Computed values

When CGe (space group #136) is calculated with GFN1-xTB (tight binding), the elastic Debye temperature θ$_{D}$ is 572.3 K.
When a P$_\text{Se}$ center (site 1 of 3) in S$_{2}$Se$_{6}$TaW$_{3}$ (space group #187) (substituted fraction x = 1/18) is calculated with r2SCAN (remark: doubtful: it includes the strain energy of another functional's geometry), the energy of substitution is 1.4 eV.
We ran PET-MAD-S 1.6 (machine-learned potential) on GeHf$_{3}$Si$_{2}$Zr$_{3}$ (space group #189) and found that its average volume per atom is 20 A^3/atom.
When a nanosheet of Ag$_{2}$Cl$_{6}$Te (space group #148) (1 monolayer) is calculated with rev-vdW-DF2, the energy of cleavage is 0.2 J m-2.
We ran HISS on the (110) surface of ScRuNiZn (space group F-43m) (8.6 Å film) and found that its work function Φ is 3.8 eV.
We ran HSE06 on S substituting for O (4-fold site) in Li2HfTeO6 (space group R3) (1 in 24) and found that its lattice parameter a is 5.200 Å, its unit-cell edge length c is 13.90 Å, its avg. dopant–NN distance (4 neighbors) is 2.362 Å and its ΔV/V (per-atom volumes) is 3.075 %.
When CdZnTe2 (space group P3m1) is calculated with B1WC, the average volume per atom is 31 A^3/atom.
When the (110) Fe$_{4}$Pd$_{4}$Rh surface (space group #139) (11.2 Å thick film) is calculated with BLYP (remark: doubtful: it includes the strain energy of another functional's geometry), the surface formation energy is 1.6 J m-2.
We ran vdW-DF-cx on CsCl-type CaPd (space group #221) and found that its DOS within ~0.4 eV of E$_{F}$ is 0.377 states/eV per atom.
We ran r2SCAN on ordered Fe$_{5}$Sn$_{0.5}$Si$_{0.5}$ (space group #12) and found that its calculated energy gap is 0.0 eV.
When a v$_\text{Y}$[0] center in CuMg$_{3}$Y$_{2}$ (space group #166) (24-atom simulation cell) is calculated with HSE06, the DOS within ~0.4 eV of E$_{F}$ is 0.682 states/eV per atom.
When Br$_{6}$HfLi$_{2}$ (space group #162) is calculated with r2SCAN+D3(BJ), the average volume per atom is 26 A^3/atom.
We ran HSE06 on the (101) surface of Y5NiAu4 (space group P4/mmm) (13.8 Å film) (remark: doubtful: it includes the strain energy of another functional's geometry) and found that its surface formation energy is 1.2 J m-2.
When the (10$\bar{1}$0) IrSrZn$_{2}$ surface (space group #194) (11.2 Å thick film) is calculated with r2SCAN+D3(BJ) (remark: doubtful: it includes the strain energy of another functional's geometry), the surface formation energy is 1.3 J m-2.
We ran HSE06 on the (100) surface of FePt2Ga (space group I4/mmm) (3.9 Å film) (remark: doubtful: the cells may be in different spin or electronic states, so their differences needn't come from the stated change) and found that its total magnetic moment per atom is 0.9 μB/atom.
When the (001) surface of Ti8Nb (space group I4/mmm) (4.0 Å film) is calculated with HSE06, the work function Φ is 4.2 eV.